DFT results

1. Al3InAs4 in P-43m, cubic, point defect Ru_In, ordered alloy: DD-RSH-CAM shortest Ru–As bond length, q = -2 2.48 angstrom, off-center displacement of Ru (charge state -2) 0.00 angstrom
2. Al(C2H5)2(EtCp) adsorbed on Al/Ru-terminated RuAl(110): rev-vdW-DF2 (remark: an adsorbate's ring lies on the surface, and has nearly left its metal) C–H bond length in the adsorbate 1.15 angstrom